With RPBE on rescaled r2SCAN geometries, we obtain for S bound to the Si vacancy in hexagonal VSi2 in P6_222 (S coordinated by 5 V and 7 Si) (remark: not checked against measurements) a binding energy of interstitial sulfur to the vacancy excluding ZPE (positive for attraction) of 6.41 eV and a zero-point-corrected vacancy binding energy E_bind of interstitial S (ZPE from r2SCAN, positive when binding is favorable) of 6.42 eV.
With r2SCAN, we obtain for S bound to the Sc vacancy in cubic ScAl in Pm-3m (S with 7 Sc and 3 Al neighbors, one Al leaving its site to form the antisite Al_Sc) (remark: not checked against measurements) a binding energy of interstitial sulfur to the vacancy excluding ZPE (positive for attraction) of 0.52 eV and an E_bind(S_i–vacancy) incl. ZPE (attraction positive) of 0.55 eV.